Simulation summary

r²SCAN predicts that the NiZr3O(130) surface [Cmcm] (non-spin-polarized) has a work function of 3.63 eV.
r²SCAN gives the RhTi5(110) surface [Cmcm] a work function of 3.84 eV.
r²SCAN predicts that the Pt2Rh4Ce2B(112) surface [P4/mmm] has a work function of 4.13 eV.
r²SCAN gives the Ta2Hf2C3(001) surface [C2/m] a work function of 3.89 eV.